We ran PBEsol+DMFT on Co2Sb3 in R-3c and found that its maximum long-time d-shell magnetic moment in the paramagnetic phase is 0.149 μB and its highest instantaneous on-site magnetic moment of the d electrons is 1.349 μB. When In$_{2}$Rh$_{2}$Sn in P$\bar{3}$m1 is calculated with r²SCAN, the mean density of states in a window of roughly ±0.2 eV centred on E$_{F}$ is 0.411 states/eV per atom.